[r²SCAN] Ca2Zn2Sn (Cmmm): interband contribution to ε_2 at 0.5 eV = 28, interband contribution to ε_2 at 0.75 eV = 21, interband contribution to ε_2 at 1 eV = 18, interband contribution to ε_2 at 1.25 eV = 19, interband contribution to ε_2 at 1.5 eV = 28, interband contribution to ε_2 at 2 eV = 12
[HSE06] Cs2ScI5 (I4mm): calculated bandgap = 3.67 eV
[HSE06] Ra2SrTeO6 (Fm-3m): calculated minimum direct band gap = 4.97 eV, calculated energy gap including spin-orbit interaction = 4.97 eV, calculated direct band gap with SOC = 4.97 eV
[r2SCAN+rVV10] La3Pt3Bi4 (I-43d): 5d-projected local density of states at the Fermi level per eV per lanthanum atom = 0.75, 4f-projected local density of states at the Fermi level per eV per lanthanum atom = 0.11, 5d-projected local density of states at the Fermi level per eV per platinum atom = 0.43, 6s-projected local density of states at the Fermi level per eV per bismuth atom = 0.020, 6p-projected local density of states at the Fermi level per eV per bismuth atom = 0.79
[r²SCAN] YNi2IrB (P4/mmm): mean imaginary part of the interband dielectric function from 800 to 2500 nm = 25
[r²SCAN] Sc6Zn3Ga (P21/m): occupation n_4p per Ga atom = 2.9, E_F-referenced center of mass of the occupied Ga 4p partial DOS = -2.11 eV
[r²SCAN] potassium hexacyanoplatinate(IV) (P-31m): bulk modulus B_0 = 16 GPa
[r²SCAN] NdRhSi2 (Cmcm): bare intraband plasma frequency ħω_p = 4.92 eV, lowest of the three principal unscreened plasma energies = 2.99 eV, lowest plasmon frequency = 16.29 eV, solar absorptance at zero transmittance = 44 %, T_lum (film thickness 10 nm) = 32 %, hyperbolic window width = 0.00 eV
[r²SCAN] strontium metaphosphate (P21/c): valence-band separation E_v1 − E_v2 = 0.00 eV
[r2SCAN shifted to the HSE06 gap] KPbVO5 (C2/c): refractive index at 589 nm nearly parallel to a* = 2.05, RI at 589 nm (along b) = 2.16, refractive index (589 nm, 7° from c) = 2.20
[r²SCAN] Nb5W5Mo2 (C2/m): C44 = 130 GPa, C55 = 76.9 GPa, C66 = 78.9 GPa, C15 = -0.4 GPa, C25 = 4.0 GPa, C35 = -6.1 GPa
[r²SCAN] KReF8 (P4/nmm): absolute value of eQV_zz/h at the rhenium nucleus = 1092 MHz, max. NQR freq. (Re) = 327 MHz
[r²SCAN] LiPaAsN (P4/nmm): average QTAIM charge of Li = 0.85 e, average QTAIM charge of Pa = 2.38 e, average QTAIM charge of As = -1.71 e, average QTAIM charge of N = -1.52 e
[r²SCAN] Ba2PdGe (Amm2): electric field gradient (EFG) V_zz at palladium nuclei = -16.1 ×10²¹ V/m², Pd quadrupolar asymmetry parameter η_Q = 0.05, absolute value of eQV_zz/h at the palladium nucleus = 257 MHz, max. NQR freq. (Pd) = 77.0 MHz, electric field gradient (EFG) V_zz at germanium nuclei = 2.99 ×10²¹ V/m², Ge quadrupolar asymmetry parameter η_Q = 0.43
[r²SCAN] Y8Ge3AsS4 (R-3m): enthalpy of formation = -1.81 eV atom⁻¹
[r2SCAN+rVV10] Y6As2Te3S (C2/m): bulk modulus B_0 = 77 GPa